First-principles data

formula	system	functional	remark	+1/0 trap level above the Si0.5Ge0.5 valence band edge [eV]
near-interface Si vacancy, SiO2 on relaxed (001) Si0.5Ge0.5	d_int = 4.9 Å in Si0.5Ge0.5 (interface #2), 1NN shell: 2 Ge, 2 Si	r²SCAN	one site in one model; one charge is only metastable; not converged with the cell's size; the same calculation in HSE06 missed its lab check	-0.32